Calculated properties

r²SCAN gives TaWMoN3 (R3) an E_form of -0.64 eV per atom. HSE06 predicts that Sr2Ni4CuSb3 (#115) (remark: doubtful: it includes the strain energy of another functional's geometry) has an E_form of -0.52 eV per atom.